| crystal | symmetry | method | result |
|---|---|---|---|
| monoclinic Cu$_2$La$_2$P$_3$ | #12 | r²SCAN | nearest neighbours (P–P) 2.24 Å; nearest neighbours (Cu–P) 2.36 Å; nearest neighbours (La–P) 2.91 Å |
| RaLa2MnS5 | I4/mcm | r2SCAN+rVV10 | hole mass (in the ab plane) 3.2 m_e; hole mass (along c) 1.6 m_e |
| trigonal Cm$_2$SiCl$_2$ | #164 | r2SCAN+rVV10 | electron mass (in the ab plane) 0.23 m_e; electron mass (along c) 0.99 m_e |
| Fe(SO4)2 | C2/m | r2SCAN+U+rVV10 | electron mass (at 17° from [10−1]) 2.1 m_e; electron mass (along b) 9.1 m_e |
| tetragonal Al$_3$Pt$_{12}$Mo | #123 | r²SCAN | states at Fermi level with spin-orbit coupling 0.49 per eV per atom |
| Na2MgPo2 | Ibam | r2SCAN+rVV10 | energy above hull 0.0 meV/atom; cohesive energy 2.66 eV/atom; density 4.97 g/cm³; formation energy with spin-orbit coupling -0.786 eV/atom |
| tetragonal Ga$_2$Ni | #139 | r²SCAN | plasma frequency 6.65 eV; rms Fermi velocity 8.40 ×10⁵ m/s; resistivity times mean free path 9.58 ×10⁻¹⁶ Ω m²; lowest plasma frequency 5.68 eV; highest plasma frequency 7.08 eV; resistivity times mean free path along best axis 8.44 ×10⁻¹⁶ Ω m² |
| Mg3IrAl3Si2 | P-62m | r²SCAN | volume 17 Å³/atom |